Computed values

polar tetragonal (P4mm) BaTiO3(001) slab between the (001) faces of two short-circuited platinum electrodes, 17-cation-plane film, BaO termination, fcc Pt strained to fit the film, abrupt single-domain, full Pb replacement of the outermost cations at the top interface, P away from the top interface, planes counted from the top interface, which P points away from by r²SCAN+rVV10 (remark: not checked against measurements) => mean cation Bader charge q_Bader in cation plane 13 1.56 e, mean cation Bader charge q_Bader in cation plane 14 2.28 e, mean cation Bader charge q_Bader in cation plane 15 1.57 e, mean cation Bader charge q_Bader in cation plane 16 2.27 e, mean cation Bader charge q_Bader in cation plane 17 1.54 e